DFT results

Fe2CoPd9 (P4/mmm), Au-on-Pd substitution (AuPd) (site 1 of 4), 1 of 36 replaced; PBEsol; D(E) averaged from about 0.4 eV below to about 0.4 eV above EF 1.133 states/eV per atom; spin polarization around the Fermi energy -54.35 %; total spin magnetic moment of the cell 45.25 μB; largest single-site spin moment (m_max) 3.291 μB
SrCa3Zn8 (P3m1); vdW-DF3-opt1; D(E) averaged from about 0.4 eV below to about 0.4 eV above EF 0.486 states/eV per atom
HfZrBr4Cl2 (C2); r2SCAN+D3(BJ); formation energy per atom -1.9 eV per atom
CdHg3Mg4S2Se6 (Cm); WC (remark: doubtful: it includes the strain energy of another functional's geometry); alloy formation enthalpy from the P3m1 parent compounds Cd2Mg2SSe3 and Hg2Mg2SSe3 -1.058 meV atom⁻¹
Mg3Y3RhPd2 (P31m); r2SCAN; D(E) averaged from about 0.4 eV below to about 0.4 eV above EF 0.675 states/eV per atom
Ca2CoC2N2 (Ibam), Ga substituting for Co, 1 in 4; optB86b-vdW (remark: doubtful: it includes the strain energy of another functional's geometry); substitutional energy 2.7 eV
trigonal lithium niobate; HSE06; calculated width of the largest electronic gap close to EF 5.127 eV; calculated energy gap between occupied and unoccupied states 5.127 eV [experiment: band gap = 4.0 eV (trigonal)]
sodium nickel oxide (100) surface (Pmmn), thickness t = 8.4 Å; r2SCAN+rVV10; D(E) averaged from about 0.2 eV below to about 0.2 eV above EF 0.306 states/eV per atom; spin polarization around the Fermi energy -42.68 %; largest single-site spin moment (m_max) 1.516 μB